DFT results

Fe$_{2}$Ge [Pnma] | DFT-r2SCAN | log moment slope with log volume 0.98 | hydrostatic bulk modulus 111 GPa
RuCo$_{2}$WP$_{4}$ [P$\bar{6}$m2] | DFT-r2SCAN | mean Bader charge (W) 1.03 e | mean Bader charge (Co) 0.21 e | mean Bader charge (Ru) 0.15 e | mean Bader charge (P) -0.40 e